Calculated properties

When Cu9O8 (P-1, No. 2) is calculated with DFT-r2SCAN, the formation energy is -0.67 eV per atom.
Experiment gives CaSe (Fm-3m) a formation enthalpy of -88 kcal/mol, or -1.91 eV/atom (298 K). We ran DFT-r2SCAN on CaSe (calcium monoselenide) (P6_3/mmc, No. 194) and found that its formation energy is -2.17 eV per atom.
We ran DFT-PBE on Ta3PtB4 (P-6m2) and found that its formation energy is -0.68 eV per atom.
We ran DFT-PBE on Na4SiS4 (P-43m) and found that its formation energy is -0.98 eV per atom.
When Li2CrVO4 (R-3m, No. 166) is calculated with r2SCAN+U, the formation energy is -2.44 eV per atom.
When Li2Po (dilithium polonide) (Fm-3m, No. 225) is calculated with r2SCAN+rVV10, the formation energy is -0.98 eV per atom.
We ran DFT-PBE on CaTa2O6 (calcium metatantalate) (P2_1/c, No. 14) and found that its formation energy is -2.96 eV per atom.
When KAgF3 (Pm-3m) is calculated with DFT-r2SCAN, the formation energy is -2.04 eV per atom.
We ran r2SCAN+U on Sr7V2O11 (I4/mmm, No. 139) and found that its formation energy is -3.01 eV per atom.
We ran DFT-r2SCAN on IrBr2F4 (C2/m, No. 12) and found that its formation energy is -1.16 eV per atom.
We ran r2SCAN+U on FeIrF6 (R-3) and found that its formation energy is -2.08 eV per atom.
When Mg4Ge2MoO11 (C2, No. 5) (spin-unpolarized) is calculated with DFT-r2SCAN, the formation energy is -2.36 eV per atom.